{"formula": "Cl diffusion along the Σ13 (510)[001] symmetric tilt grain boundary in fcc Cu", "xc": "r2SCAN", "remark": "this method missed its lab check", "segregation energy from its most stable site in bulk Cu (negative if bound) [eV]": -1.70}
{"formula": "OH-terminated α-Al₂O₃(0001) with 15.3 bridging OH nm⁻²", "case": "band of the bend of OH bonded to two Al and Ti (the 2nd highest in wavenumber of 4 such; one mode per cell) at the reacting site after the step O-SiMe3* + TiCl4 → O-TiCl3* + SiMe3Cl (earlier: SiMe3(NMe2) binds at O-H and loses NMe2 as HNMe2), simulation cell of 1.4 nm²", "xc": "PBEsol", "remark": "such values missed their lab check in r2SCAN+rVV10; the product may have lower forms", "harmonic wavenumber [cm-1]": 1077}
{"formula": "hexagonal Ru", "sg": "P6₃/mmc", "case": "pair of substitutional manganese atoms on the Ru sublattice, supercell of 96 sites, antiferromagnetically aligned pair, relaxed distance 2.67 Å, unrelaxed 2.65 Å, 4 shared host neighbours", "xc": "r2SCAN", "remark": "this method missed its lab check on indium's pairs in Cu and Ag; the functionals find different magnetic states; this functional magnetizes the host in some of these cells, perhaps spuriously", "binding energy (positive if they attract) [eV]": 0.097}
{"formula": "bixbyite Y₂O₃", "case": "N-Hf pair (N_{O}–Hf_{Y}), charge +1, spin 1/2, on the Y site with 6 O at a mean 2.28 Å, about C1 symmetry, nucleus: O with 4 Y at 2.21 to 2.34 Å, 4.66 Å from the atom with the most spin", "xc": "r2SCAN on HSE06 geometries", "quadrupole coupling eQVzz/h of ¹⁷O [MHz]": -0.87, "net spin on the atom (in its Voronoi cell) [electrons]": 0.016}
{"formula": "monoclinic ZrO₂", "sg": "P2₁/c", "case": "Nb-Hf pair (Nb_{Zr}–Hf_{Zr}), charge -1, spin 1, about C1 symmetry, nucleus: Hf with 7 O at 2.06 to 2.25 Å, part of the defect, 4.06 Å from the atom with the most spin", "xc": "HSE06", "remark": "hardly checked against measurements for such a metal; the isotropic part lacks core polarization", "isotropic ¹⁷⁷Hf hyperfine coupling a [MHz]": 2.46, "axial ¹⁷⁷Hf hyperfine coupling b (A∥ = a + 2b) [MHz]": 0.26}
{"formula": "Zn substituting for Si near the a-SiO₂/a-InGaZnO₄ interface", "case": "1.1 Å into the amorphous SiO2 from interface 1, at a site bonded to 4 O, Fermi level at the VBM of amorphous InGaZnO4, against hcp Zn and Si", "xc": "r2SCAN", "remark": "one site in one model; includes a wider rearrangement of the stack; not converged with the cell's size; not checked against measurements", "formation energy (charge 0) [eV]": 7.76, "formation energy (charge -1) [eV]": 7.82, "formation energy (charge -2) [eV]": 8.36}
{"formula": "reaction H2* → 2 H* on Si-terminated PtSi(011) (axes b < a < c) precovered with 6.3 Cl per nm²", "case": "A = 1.58 nm²", "xc": "optB88-vdW//rev-vdW-DF2", "remark": "the same calculation in rev-vdW-DF2 missed its lab check on clean surfaces' barriers; the surface itself rearranges", "activation barrier from the adsorbed reactant [eV]": 0.72, "reverse activation barrier from the separately adsorbed products [eV]": 0.69, "energy of the transition state relative to the gas-phase reactant [eV]": 0.65, "energy of the transition state less that on the clean surface, both relative to the gas [eV]": 0.22}
{"formula": "N_O-H complex near the a-Al₂O₃/a-InGaZnO₄ interface", "case": "2.5 angstroms inside the InGaZnO₄ (amorphous) from interface 1", "xc": "HSE06", "remark": "one site in one model; the passivant doesn't stay bonded at the defect; this method missed its lab check", "isotropic N-14 hyperfine coupling of the atom with the most spin (charge state +5) [MHz]": 43.4}
{"formula": "amorphous In-Ga-Zn-O (In:Ga:Zn = 5:1:3)", "case": "In atom (bonded to 6 O at 2.10 to 2.48 Å), undefected host, quenched structure no. 6", "xc": "HSE06 on r2SCAN geometries", "remark": "such values missed their lab check, which had only other elements; a learned potential made the glass", "quadrupole coupling C_Q of ¹¹⁵In [MHz]": -135}
{"formula": "α-cristobalite SiO₂(101) slab bearing 4.9 single silanols (≡Si-OH) per square nanometer of surface", "case": "band of the O-H stretch of weakly hydrogen-bonded OH bonded to Ga and Si (one mode per cell) at the reacting site after the step O-SiMe3* + GaMe3 → O-GaMe2* + SiMe4 (earlier: SiMe3(NMe2) binds at O-H and loses NMe2 as HNMe2), simulation cell of 1.6 nm²", "xc": "rev-vdW-DF2", "remark": "such values missed their lab check in r2SCAN+rVV10; the product may have lower forms", "harmonic wavenumber [cm-1]": 3436}
{"formula": "cubic AlNi", "sg": "Pm3̄m", "case": "Os incorporated on the Al sublattice, Δμ_i ≤ 0 and vacancy E_f ≥ 0 as the only bounds on the rich limits, no limits from other compounds", "xc": "optB86b-vdW on r2SCAN geometries", "remark": "not checked against measurements", "solution energy (Ni-rich, Os from bulk Os) [eV]": 1.21, "solution energy (Al-rich, Os from bulk Os) [eV]": 2.28}
{"formula": "nitrided SiO₂/4H-SiC(112̄0)", "case": "C atom (bonded to 1 C at 1.63 Å and 3 Si at 1.91 to 1.95 Å; bonded to the added C; 3.6 Å into the 4H-SiC from the interface) at C on Si's site (charge 0; 2.3 Å into the 4H-SiC from the interface) in a stack", "xc": "r2SCAN ΔSCF on HSE06 geometries", "remark": "atoms' shifts narrowly missed their lab check; one small model of the interface", "core-level C 1s binding-energy shift (relative to the mean line inside the 4H-SiC without the defect) [eV]": 0.67}